According to PBE, TaNb₅N₆ (space group Pmm2) has a lattice parameter a of 2.958 Å, a length of lattice vector b of 8.657 Å and a c-axis lattice parameter of 5.124 Å.

At the r2SCAN+D3(BJ) level, a Si-on-Ga substitution (SiGa) (site 2 of 5) in Ga₅AlN₆ (space group P3m1) (with 20% silicon) (remark: doubtful: the moment doesn't fit the electron count, so bands are partly filled on this k-mesh) shows a cell spin magnetic moment of 0.586 μ_B and a maximum site-projected spin moment of 0.179 μ_B.

At the LDA level, a sheet of TiSeTe (space group R3m) (2 layers) (remark: doubtful) shows a N(E) within ~0.2 eV of EF of 0.469 states/eV per atom.

At the r2SCAN+rVV10 level, a wurtzite InAs(101̄0) slab (slab thickness = 14.9 Å) shows an E_vac − E_CBM of 4.4 eV. In experiments on InAs (zincblende, F-43m), the electron affinity is 4.9 eV (298 K).